formula	symmetry	case	theory	remark	surface energy σ [J m⁻²]	expt.
alpha-MoSi2	I4/mmm	(110) surface, 11.3 Å film	PET-MAD-S 1.6 (machine-learned potential)	-	2.19	-
HfTiSi$_{2}$(1 1 0) surface	Pmc2$_{1}$	film 9.0 angstroms in thickness	DFT-LDA	doubtful: it includes the strain energy of another functional's geometry	2.42	-
In$_{3}$GaN$_{4}$(11$\bar{2}$0) surface	R3m	film 8.6 angstroms in thickness	PET-MAD-S 1.6+D3(BJ) (machine-learned potential)	-	1.62	-
D019 NbCo$_{3}$(0001) surface	-	film 6.2 angstroms in thickness	MACE-MPA-0 (machine-learned potential)	-	2.18	-
HfTi$_{3}$N$_{4}$(0 1 0) surface	C2/m	film 4.6 angstroms in thickness	DFT (PBE)	-	2.80	-
Ta$_{3}$CN$_{2}$(0 1 0) surface	Amm2	film 9.0 angstroms in thickness	DFT (PBEsol)	-	3.85	-
TaWMo$_{2}$(1 1 0) surface	Fm$\bar{3}$m	film 4.5 angstroms in thickness	DFT (PBE)	-	2.83	-
L10 MnGa(1 1 0) surface	P4/mmm	film 3.8 angstroms in thickness	DFT (PBE)	-	1.37	-
Cd$_{2}$ZnS$_{2}$Se(0 1 0) surface	Imm2	film 6.1 angstroms in thickness	DFT (PBEsol)	-	0.47	-
SnPb$_{3}$C$_{2}$Ge$_{2}$(11$\bar{2}$0) surface	P3m1	film 10.3 angstroms in thickness	PET-OMAD-S (machine-learned potential)	-	0.57	-
Cd3Zn2S3Se2	R3m	(11-20) surface, 6.1 Å film	AM05	doubtful: it includes the strain energy of another functional's geometry	0.39	-
InGa$_{4}$PSb$_{4}$(0 1 0) surface	Cm	film 4.3 angstroms in thickness	DFT (PBEsol)	-	0.45	-
D022 TiAl$_{3}$(1 0 0) surface	I4/mmm	film 11.5 angstroms in thickness	DFT (PBE)	-	1.80	-
RbLaO$_{2}$(11$\bar{2}$0) surface	R$\bar{3}$m	film 3.8 angstroms in thickness	PBE+D3	doubtful: it includes the strain energy of another functional's geometry	0.75	-
wurtzite ZnO	P63mc	(10-10) surface, 11.4 Å film	DFT (PBE)	-	0.85	-
Au	Im-3m	(111) surface, 17.8 Å film	PET-OMat-S (machine-learned potential)	-	0.91	Au (fcc, Fm-3m): mean surface energy = 1.4 J/m² (solid surface tension)
AuCu3Sn4	C2/m	(010) surface, 8.5 Å film	DFT (PBE)	-	0.74	-
corundum-type Ga$_{2}$O$_{3}$(0001) surface	-	film 9.0 angstroms in thickness	DFT-LDA	doubtful: it includes the strain energy of another functional's geometry	1.38	-
MnP-type PtSi(0 0 1) surface	-	film 11.8 angstroms in thickness	r2SCAN meta-GGA	doubtful: it includes the strain energy of another functional's geometry	1.58	-
GaAlPSb(11$\bar{2}$0) surface	P3m1	film 8.2 angstroms in thickness	PET-OMat-S (machine-learned potential)	-	0.38	-
HfTiC2	Pmmn	(010) surface, 4.5 Å film	DFT (PBE)	-	1.73	-
Al2PAs	P3m1	(11-20) surface, 7.8 Å film	r2SCAN meta-GGA	doubtful: it includes the strain energy of another functional's geometry	0.84	-
Sn$_{4}$As$_{3}$(10$\bar{1}$1) surface	R$\bar{3}$m	film 3.5 angstroms in thickness	PET-OMat-S (machine-learned potential)	-	0.47	-
NiAs-type SnCu	P63/mmc	(10-10) surface, 7.1 Å film	DFT (PBEsol)	-	1.00	-